Calculated properties

compound & symmetry & system & method & remark & result \\
\hline
orthorhombic Zr$_{2}$SrBaO$_{6}$ & Pmm2 & +1.5% (001) biaxial strain, out-of-plane dimension fixed & GGA-PBE & doubtful & hole conductivity effective mass (directional harmonic mean) 1.511 m₀ \\
trigonal ScAl$_{2}$N$_{3}$ & P3m1 & under uniaxial strain of +1.5% in the [1-100] direction & GGA-PBEsol & - & hole conductivity effective mass (directional harmonic mean) 2.121 m₀; E$_{strain}$ 1.784 meV/atom; σ$_{uniaxial}$ (tensile > 0) 3.304 GPa \\
GaSe & - & 2D sheet, using the GaTe cell parameters & GGA-PBE & - & hole conductivity effective mass (directional harmonic mean) 1.055 m₀ \\
rhombohedral Ga$_{2}$HgCa$_{2}$O$_{6}$ & R-3m & - & PBE+D3 & doubtful & hole conductivity effective mass (directional harmonic mean) 1.316 m₀ \\
orthorhombic ordered Sn$_{0.5}$Si$_{0.5}$O$_{2}$ & Cmmm & - & PBEsol+D3(BJ) & - & hole conductivity effective mass (directional harmonic mean) 1.348 m₀ \\
Sc3InN4 & R-3m & - & GGA-PBE & - & hole conductivity effective mass (directional harmonic mean) 0.403 m₀ \\
Sc7InN8 & P2/m & at 12 GPa & GGA-PBE & - & hole conductivity effective mass (directional harmonic mean) 0.423 m₀ \\
monoclinic InSc$_{4}$Y$_{2}$N$_{7}$ & Cm & under uniaxial strain of -1.5% in the [100] direction & LDA & - & hole conductivity effective mass (directional harmonic mean) 0.507 m₀; E$_{strain}$ 2.829 meV/atom; σ$_{uniaxial}$ (tensile > 0) -4.995 GPa \\
YTaO4 & P-4m2 & - & GGA-PBE & - & hole conductivity effective mass (directional harmonic mean) 1.391 m₀ \\
orthorhombic TiLa$_{2}$O$_{5}$ & Pnma & under uniaxial strain of -3% in the [100] direction & GGA-PBE & - & hole conductivity effective mass (directional harmonic mean) 2.625 m₀; E$_{strain}$ 4.947 meV/atom; σ$_{uniaxial}$ (tensile > 0) -3.127 GPa \\
orthorhombic ordered Mg$_{0.5}$Zn$_{0.5}$O & Pmn2$_{1}$ & +2% (001) biaxial strain, out-of-plane dimension fixed & GGA-PBE & - & hole conductivity effective mass (directional harmonic mean) 0.860 m₀; E$_{strain}$ 8.249 meV/atom; average of the two in-plane principal stresses (tension taken as positive) 5.085 GPa \\
ottemannite Sn$_{2}$S$_{3}$ & - & - & LDA & - & hole conductivity effective mass (directional harmonic mean) 0.779 m₀ \\